gaseous TaFCl, name: chlorofluorotantalum by binary-encounter-Bethe (BEB) theory on Hartree-Fock orbitals with an ωB97M-V threshold (remark: not checked against measurements; Hartree-Fock's electronic state may differ from DFT's; a ground state's spin is unsure) -> peak total electron-impact ionization cross section 8.82 Å², electron energy at the peak of the ionization cross section 74 eV
InAs, Cl at the As position, charge +2, no free-carrier scattering, 1e20 defects/cm³ by HSE06 (partly with r2SCAN force constants) + T-matrix and Boltzmann transport (remark: the same calculation in r2SCAN missed its lab check on dopants that give free carriers; the defect's scattering is probably a little low) -> lattice thermal conductivity at 300 K (with only the defect's force-constant change) 10.5 W/(m K)